First-principles data

1. diffusion of the Ni self-interstitial along the (110) twin boundary in MnP-type NiSi: DFT-PBEsol (remark: not checked against measurements; a path might leave an antisite behind) E$_{m}$ along [1-10] 1.27 eV, lowest-direction migration energy relative to bulk -0.75 eV, migration barrier in the easiest direction minus the bulk's, plus the segregation energy -0.83 eV
2. diffusion of the interstitial O along the Σ3 (112)[1-10] symmetric tilt grain boundary in CsCl-type IrAl: DFT-r2SCAN (remark: not checked against measurements) E$_{m}$ along [1-10] 1.58 eV, E$_{m}$ along [11-1] 1.96 eV, lowest-direction migration energy relative to bulk 1.32 eV, migration barrier in the easiest direction minus the bulk's, plus the segregation energy -0.74 eV